Simulation summary

- clean Ru(0001), intact adsorbed RuCpEt(CO)2, adsorption density 0.99 nm⁻²: r2SCAN on r2SCAN+rVV10 geometries (remark: at best metastable, as a reacted form is lower) work function of the adsorbate-covered surface 3.95 eV
- p(2×1)-O/Mo(110) (0.5 ML, threefold hollow), intact adsorbed TiCl4, adsorption density 0.89 nm⁻²: r2SCAN on r2SCAN+rVV10 geometries (remark: partly dissociated, with a bond stretched by over 18%; at best metastable, as a reacted form is lower) work function of the adsorbate-covered surface 5.53 eV